First-principles data

* α-cristobalite SiO2(101) with 4.9 NH2 per nm², etch step (*O)2SiF2 + HF(g) + H2O(g) → (*O)SiF3 + *OH + H2O(g) (HF breaking the Si-O back bond, with H2O as the proton's relay; once the site has reacted with 1 HF), 1.63 nm² cell: r²SCAN+rVV10 (remark: the surface is metastable, as it has a lower form) bond length d_Si–F in the product for the bond formed in the reaction 1.57 Å, bond length d_O–H in the product for the bond formed in the reaction 0.97 Å
* H-terminated Si(110) (one H per surface Si atom), etch step (*Si)(*SiH)2SiH + F2(g) → (*Si)(*SiH)2SiF + HF(g) (F2 replacing H), simulation box with 1.25 nm² in-plane area: r²SCAN+rVV10 bond length d_Si–F in the product for the bond formed in the reaction 1.62 Å